DFT results

crystal	case	method	remark	bond length C-H [Å]	bond length C-Cl (to the adsorbate) [Å]
α-cristobalite SiO<sub>2</sub>(101) surface with 4.9 OCH<sub>3</sub> groups per nm²	surface C atom (bonded to 3 H, and to Cl of the adsorbate; 0.4 Å above the adsorbate-free surface's top heavy atom) beside reacted SiCl4 (split into Cl3Si (on O) and CH3Cl (with CH3 from the slab, with no bond to the surface)), coverage = 0.61/nm2	r2SCAN+rVV10	other products may be lower	1.09	1.79